First-principles data

Formula & Space group & System & experimental value & Method & Remark & Result \\
\hline
monoclinic AlPtCu2 & P2/m, #10 & - & - & EAM (force field) & doubtful: it relaxed to a cell whose proportions differ from the given one's by over 8% & VRH shear modulus G 35.02 GPa; Young's modulus E in the Hill approximation 96.16 GPa; Poisson's ratio from the Hill-averaged bulk and shear moduli 0.373; aggregate compressional wave velocity VP 3.952 km/s; S-wave velocity of the polycrystalline material 1.779 km/s; Debye temperature from elastic constants 253.4 K \\
InN & F-43m & - & - & optB88-vdW & - & VRH shear modulus G 48.49 GPa; Young's modulus E in the Hill approximation 127.1 GPa; stiffness matrix element C11 147.6 GPa; stiffness matrix element C12 93.62 GPa; stiffness matrix element C44 71.75 GPa; Poisson's ratio from the Hill-averaged bulk and shear moduli 0.310 \\
Li2SbNbO6 & R-3 & - & - & PET-OMat-S (machine-learned potential) & - & VRH shear modulus G 91.98 GPa; Young's modulus E in the Hill approximation 226.4 GPa; stiffness matrix element C11 261.5 GPa; stiffness matrix element C12 54.04 GPa; stiffness matrix element C13 94.64 GPa; stiffness matrix element C33 254.7 GPa \\
hexagonal SiGe & P6_3/mmc, #194 & - & - & PET-OMAD-S (machine-learned potential) & - & VRH shear modulus G 27.41 GPa; Young's modulus E in the Hill approximation 73.93 GPa; structural energy difference relative to the Imm2 form 263.0 meV atom⁻¹ \\
tetragonal YSc2AlN4 & I4/mmm, #139 & - & - & GGA-PBEsol & - & VRH shear modulus G 141.0 GPa; Young's modulus E in the Hill approximation 343.1 GPa; stiffness matrix element C11 356.3 GPa; stiffness matrix element C12 91.44 GPa; stiffness matrix element C13 123.7 GPa \\
rhombohedral RuNiSi4 & R-3m, #166 & - & - & PET-OMat-S (machine-learned potential) & - & VRH shear modulus G 31.89 GPa; Young's modulus E in the Hill approximation 89.35 GPa; stiffness matrix element C11 185.2 GPa; stiffness matrix element C12 132.3 GPa; stiffness matrix element C13 124.0 GPa; stiffness matrix element C33 226.2 GPa \\
cubic AgRu3 & Pm-3m, #221 & - & - & DFT-LDA & doubtful & VRH shear modulus G 118.6 GPa; Young's modulus E in the Hill approximation 313.6 GPa; stiffness matrix element C11 403.6 GPa; stiffness matrix element C12 238.9 GPa; stiffness matrix element C44 151.5 GPa; Poisson's ratio from the Hill-averaged bulk and shear moduli 0.322 \\
monoclinic Sc2InAlN4 & P2/m, #10 & - & - & SevenNet-l3i5 (machine-learned potential) & - & VRH shear modulus G 83.06 GPa; Young's modulus E in the Hill approximation 216.8 GPa; Poisson's ratio from the Hill-averaged bulk and shear moduli 0.305; aggregate compressional wave velocity VP 7.468 km/s; S-wave velocity of the polycrystalline material 3.958 km/s; Debye temperature from elastic constants 587.5 K \\
TaN & P63/mmc & - & TaN (hexagonal): Young's modulus 590 GPa & PET-MAD-S 1.6 (machine-learned potential) & - & VRH shear modulus G 185.3 GPa; Young's modulus E in the Hill approximation 458.4 GPa; stiffness matrix element C11 529.0 GPa; stiffness matrix element C12 220.0 GPa; stiffness matrix element C13 124.0 GPa; stiffness matrix element C33 616.1 GPa \\
trigonal Mg2HgPAs & P3m1, #156 & - & - & PET-OMAD-S (machine-learned potential) & - & VRH shear modulus G 22.12 GPa; Young's modulus E in the Hill approximation 59.09 GPa; stiffness matrix element C11 95.85 GPa; stiffness matrix element C12 57.91 GPa; stiffness matrix element C13 35.84 GPa; stiffness matrix element C33 92.83 GPa \\
1T-PtS2 & - & - & - & vdW-DF-C09 & doubtful: it relaxed to a cell whose proportions differ from the given one's by over 8% & VRH shear modulus G 48.92 GPa; Young's modulus E in the Hill approximation 117.7 GPa; stiffness matrix element C11 228.9 GPa; stiffness matrix element C12 69.59 GPa; stiffness matrix element C13 42.99 GPa; stiffness matrix element C33 41.93 GPa \\
monoclinic Mg4SnSiO8 & C2/m, #12 & - & - & SevenNet-0 (machine-learned potential) & - & VRH shear modulus G 69.12 GPa; Young's modulus E in the Hill approximation 178.5 GPa; Poisson's ratio from the Hill-averaged bulk and shear moduli 0.291; aggregate compressional wave velocity VP 7.638 km/s; S-wave velocity of the polycrystalline material 4.145 km/s; Debye temperature from elastic constants 619.7 K \\
tetragonal BaAl2Te4 & I422, #97 & - & - & PET-OMat-S (machine-learned potential) & - & VRH shear modulus G 12.46 GPa; Young's modulus E in the Hill approximation 31.11 GPa; stiffness matrix element C11 30.28 GPa; stiffness matrix element C12 14.39 GPa; stiffness matrix element C13 11.93 GPa; stiffness matrix element C33 51.58 GPa \\
rhombohedral TaSiC2 & R3m, #160 & - & - & PET-MAD-S 1.6 (machine-learned potential) & - & VRH shear modulus G 107.2 GPa; Young's modulus E in the Hill approximation 274.3 GPa; stiffness matrix element C11 370.7 GPa; stiffness matrix element C12 91.30 GPa; stiffness matrix element C13 134.1 GPa; stiffness matrix element C33 413.0 GPa \\
triclinic Mg4SiGe3N8 & P1, #1 & - & - & MACE-MPA-0 (machine-learned potential) & - & VRH shear modulus G 61.16 GPa; Young's modulus E in the Hill approximation 159.1 GPa; Poisson's ratio from the Hill-averaged bulk and shear moduli 0.301; aggregate compressional wave velocity VP 7.552 km/s; S-wave velocity of the polycrystalline material 4.032 km/s; Debye temperature from elastic constants 576.9 K \\
trigonal HfZr2N3 & P-3m1, #164 & - & - & SevenNet-l3i5 (machine-learned potential) & - & VRH shear modulus G 124.0 GPa; Young's modulus E in the Hill approximation 318.7 GPa; stiffness matrix element C11 413.2 GPa; stiffness matrix element C12 163.7 GPa; stiffness matrix element C13 177.4 GPa; stiffness matrix element C33 363.3 GPa \\
tetragonal CaFe2PbO6 & P4/mmm, #123 & - & - & PET-OMat-S (machine-learned potential) & - & VRH shear modulus G 76.20 GPa; Young's modulus E in the Hill approximation 191.8 GPa; stiffness matrix element C11 224.1 GPa; stiffness matrix element C12 86.06 GPa; stiffness matrix element C13 87.40 GPa; stiffness matrix element C33 221.3 GPa \\
monoclinic In3Ga2AlSb6 & Cm, #8 & - & - & PET-MAD-S 1.6 (machine-learned potential) & - & VRH shear modulus G 23.93 GPa; Young's modulus E in the Hill approximation 61.02 GPa; Poisson's ratio from the Hill-averaged bulk and shear moduli 0.275; Vickers hardness predicted by an empirical model 3.614 GPa; aggregate compressional wave velocity VP 3.788 km/s; S-wave velocity of the polycrystalline material 2.111 km/s \\
tetragonal In4P2AsSb & P-4m2, #115 & - & - & PBE+D4 & - & VRH shear modulus G 25.07 GPa; Young's modulus E in the Hill approximation 65.30 GPa; stiffness matrix element C11 92.31 GPa; stiffness matrix element C12 29.61 GPa; stiffness matrix element C13 43.79 GPa; stiffness matrix element C33 76.74 GPa \\
hexagonal MgZnO2 & P-6m2, #187 & - & - & GGA-PBEsol & - & VRH shear modulus G 51.90 GPa; Young's modulus E in the Hill approximation 139.0 GPa; stiffness matrix element C11 196.0 GPa; stiffness matrix element C12 138.2 GPa; stiffness matrix element C13 101.1 GPa \\
Al3P2As & Imm2 & on the lattice of Ga3P2As & - & GFN1-xTB (tight binding) & - & VRH shear modulus G 32.36 GPa; Young's modulus E in the Hill approximation 79.60 GPa; Poisson's ratio from the Hill-averaged bulk and shear moduli 0.230; aggregate compressional wave velocity VP 5.923 km/s; S-wave velocity of the polycrystalline material 3.507 km/s; Debye temperature from elastic constants 407.2 K \\
NbWO4 & Cmmm & - & - & PET-OMAD-S (machine-learned potential) & - & VRH shear modulus G 115.5 GPa; Young's modulus E in the Hill approximation 302.4 GPa \\
orthorhombic Hg3S2Se & Imm2, #44 & - & - & Stillinger-Weber (force field) & - & VRH shear modulus G 22.23 GPa; Young's modulus E in the Hill approximation 59.60 GPa; Poisson's ratio from the Hill-averaged bulk and shear moduli 0.341; aggregate compressional wave velocity VP 3.411 km/s; S-wave velocity of the polycrystalline material 1.677 km/s; Debye temperature from elastic constants 189.1 K \\
trigonal Hg4SSe2Te & P3m1, #156 & - & - & Stillinger-Weber (force field) & - & VRH shear modulus G 17.22 GPa; Young's modulus E in the Hill approximation 46.42 GPa; stiffness matrix element C11 72.56 GPa; stiffness matrix element C12 39.98 GPa; stiffness matrix element C13 37.76 GPa; stiffness matrix element C33 82.26 GPa \\